Relaxed structures from a DFT study of the reaction Ru(C6H6)(chd)* → Ru(cyclo[CCHCHCHCHCH])(chd)* + H* on Al-terminated RuAl(100) precovered with 22.3 Ru per nm²

They can include metastable forms and reference structures, such as a clean host or a free molecule. Learned potentials proposed many of the starting structures, and made any amorphous part.

A slab (Al72Ru90, net moment 5 μB), relaxed in rev-vdW-DF2 with the first 72 atoms held:
162
Lattice="12.6974 0 0 0 12.6974 0 0 0 30" pbc="T T F"
Al 0 0 6
Al 4.233 0 6
Al 8.465 0 6
Al 2.116 2.116 6
Al 6.349 2.116 6
Al 10.581 2.116 6
Al 0 4.233 6
Al 4.233 4.233 6
Al 8.465 4.233 6
Al 2.116 6.349 6
Al 6.349 6.349 6
Al 10.581 6.349 6
Al 0 8.465 6
Al 4.233 8.465 6
Al 8.465 8.465 6
Al 2.116 10.581 6
Al 6.349 10.581 6
Al 10.581 10.581 6
Ru 2.116 0 7.496
Ru 6.349 0 7.496
Ru 10.581 0 7.496
Ru 0 2.116 7.496
Ru 4.233 2.116 7.496
Ru 8.465 2.116 7.496
Ru 2.116 4.233 7.496
Ru 6.349 4.233 7.496
Ru 10.581 4.233 7.496
Ru 0 6.349 7.496
Ru 4.233 6.349 7.496
Ru 8.465 6.349 7.496
Ru 2.116 8.465 7.496
Ru 6.349 8.465 7.496
Ru 10.581 8.465 7.496
Ru 0 10.581 7.496
Ru 4.233 10.581 7.496
Ru 8.465 10.581 7.496
Al 0 0 8.993
Al 4.233 0 8.993
Al 8.465 0 8.993
Al 2.116 2.116 8.993
Al 6.349 2.116 8.993
Al 10.581 2.116 8.993
Al 0 4.233 8.993
Al 4.233 4.233 8.993
Al 8.465 4.233 8.993
Al 2.116 6.349 8.993
Al 6.349 6.349 8.993
Al 10.581 6.349 8.993
Al 0 8.465 8.993
Al 4.233 8.465 8.993
Al 8.465 8.465 8.993
Al 2.116 10.581 8.993
Al 6.349 10.581 8.993
Al 10.581 10.581 8.993
Ru 2.116 0 10.489
Ru 6.349 0 10.489
Ru 10.581 0 10.489
Ru 0 2.116 10.489
Ru 4.233 2.116 10.489
Ru 8.465 2.116 10.489
Ru 2.116 4.233 10.489
Ru 6.349 4.233 10.489
Ru 10.581 4.233 10.489
Ru 0 6.349 10.489
Ru 4.233 6.349 10.489
Ru 8.465 6.349 10.489
Ru 2.116 8.465 10.489
Ru 6.349 8.465 10.489
Ru 10.581 8.465 10.489
Ru 0 10.581 10.489
Ru 4.233 10.581 10.489
Ru 8.465 10.581 10.489
Al 0 0 11.985
Al 4.21 0.021 11.95
Al 2.124 2.124 11.966
Al 6.37 2.139 11.951
Al 10.614 2.084 11.967
Al 0.021 4.21 11.95
Al 8.473 4.225 11.967
Al 4.265 4.265 11.967
Al 6.349 6.349 11.986
Al 10.559 6.327 11.951
Al 2.139 6.37 11.95
Al 8.432 8.432 11.968
Al 4.225 8.473 11.966
Al 12.676 8.488 11.95
Al 2.083 10.614 11.967
Al 6.327 10.558 11.95
Al 10.574 10.574 11.966
Al 8.488 12.676 11.95
Ru 6.349 0 13.402
Ru 0 6.349 13.402
Ru 2.101 0.04 13.533
Ru 0.039 2.101 13.533
Ru 8.522 2.077 13.466
Ru 4.271 2.173 13.465
Ru 6.388 4.248 13.534
Ru 10.62 4.176 13.466
Ru 2.173 4.272 13.465
Ru 8.45 6.309 13.533
Ru 4.248 6.388 13.533
Ru 6.309 8.449 13.533
Ru 10.524 8.426 13.466
Ru 2.077 8.522 13.465
Ru 8.426 10.524 13.465
Ru 4.176 10.62 13.465
Ru 12.658 10.597 13.533
Ru 10.596 12.658 13.533
Al 4.263 0.076 14.811
Al 6.424 2.086 14.812
Al 0.076 4.263 14.812
Al 10.612 6.273 14.812
Al 2.086 6.424 14.811
Al 12.622 8.435 14.811
Al 6.273 10.611 14.811
Al 8.434 12.621 14.812
Al 2.226 2.227 14.891
Al 8.575 4.122 14.892
Al 4.295 4.295 14.95
Al 8.402 8.402 14.95
Al 4.122 8.575 14.891
Al 10.471 10.471 14.891
Al 2.053 10.644 14.949
Al 0 0 15.003
Al 10.644 2.054 14.95
Al 6.349 6.349 15.003
Ru 6.348 -0.001 16.464
Ru 8.444 1.845 16.53
Ru 4.502 2.096 16.529
Ru 10.852 4.253 16.53
Ru 2.097 4.502 16.529
Ru 0.001 6.349 16.464
Ru 10.601 8.196 16.529
Ru 1.848 8.446 16.529
Ru 8.195 10.6 16.53
Ru 4.252 10.85 16.529
Ru 2.371 0.322 16.624
Ru 0.323 2.372 16.624
Ru 6.671 3.977 16.625
Ru 8.72 6.027 16.624
Ru 3.977 6.671 16.625
Ru 6.026 8.72 16.624
Ru 12.375 10.326 16.625
Ru 10.326 12.375 16.625
Ru 0 0.001 17.504
Ru 6.349 6.349 17.504
Ru 10.764 1.934 17.582
Ru 4.416 4.415 17.583
Ru 8.282 8.282 17.583
Ru 1.933 10.764 17.583
Ru 2.455 2.455 18.011
Ru 8.805 3.893 18.009
Ru 3.894 8.804 18.012
Ru 10.242 10.242 18.01
Ru 4.444 0.176 18.147
Ru 6.524 1.903 18.147
Ru 0.178 4.446 18.147
Ru 10.795 6.173 18.147
Ru 1.904 6.527 18.147
Ru 12.521 8.253 18.147
Ru 6.17 10.793 18.147
Ru 8.251 12.52 18.147
